Formula, Case, Functional, Remark, (+4/0) charge transition level above the a-La2O3 VBM [eV]
defect complex V_O + 2 H near the heterointerface of an amorphous La2O3 film on amorphous SiO2, 1.6 Å into the amorphous SiO2 from interface 1, DFT (r2SCAN), one site in one model; the passivant doesn't stay bonded at the defect; the defect moves or rebonds away from this site; an unsure charge correction; its depth differs with its charge; the same calculation in HSE06 missed its lab check, 2.10